Simulation summary

trigonal HfMoCN in P3m1
functional: DFT (PBEsol)
softest optical mode frequency at q = 0 (negative if unstable): 125.9 cm⁻¹

monoclinic La4Y2O9 in C2/m, +1.6% biaxial strain in the (001) plane
functional: DFT (PBE)
maximum first-shell bond length around lanthanum: 2.748 Å
strain perpendicular to the (001) plane: -2.198 %

monoclinic W4Se7Te in Cm, +1.2% biaxial strain in the (100) plane
functional: GFN1-xTB (tight binding)
cell volume per atom: 19 Å³ per atom

tetragonal ScGaAs2O8 in P-4
functional: DFT (PBEsol)
bulk modulus K: 17 GPa

MgCu2-type ZrW2, +2.25% biaxial strain in the (001) plane
functional: revPBE
density of states N(E) averaged over approximately EF ± 0.2 eV: 0.475 states/eV per atom
strain energy: 17.09 meV/atom
half-trace of the in-plane stress tensor (compression negative): 6.177 GPa

orthorhombic TiNiAl4 in Amm2, +4.5% shear strain between [100] and [001]
functional: r2SCAN+rVV10
density of states N(E) averaged over approximately EF ± 0.2 eV: 0.488 states/eV per atom
strain energy: 9.063 meV/atom
shear stress τ: 4.494 GPa

monoclinic Fe3Ni3Se8 in C2/m, -3% biaxial strain in the (001) plane
functional: DFT-LDA
lattice constant a: 11.18 Å
cell length b: 3.412 Å
c lattice constant: 12.02 Å
density: 7.899 g/cm3
nearest-neighbor distance averaged over all atoms: 2.302 Å
shortest Se nearest-neighbour distance: 2.271 Å

monoclinic AuCu3Sn4 in P2/m, at 1.5 GPa
functional: DFT (PBE)
density of states N(E) averaged over approximately EF ± 0.2 eV: 0.339 states/eV per atom